Calculated properties

| Crystal | Space group | Theory | Cell volume per atom [A^3/atom] |
|---|---|---|---|
| Na2ZnSe2 | P21/c, monoclinic | DFT-PBE | 24.9 |